Q: What does r2SCAN on r2SCAN+rVV10 geometries give for a surface Hf atom (bonded to 6 O, and to F of the adsorbate; 1.2 Å below the adsorbate-free surface's top heavy atom) beside intact adsorbed hexafluoroacetylacetone (enol) on hydroxylated monoclinic HfO$_{2}$ (001) facet with 7.6 μ-OH groups per nm² (coverage 0.95 per nm²) (remark: at best metastable, as a reacted form is lower)?
A: The ground-state partial charge on Hf from Bader analysis is 2.65 e and the Bader charge on Hf in the core-hole state, including the charge of the hole is 2.80 e.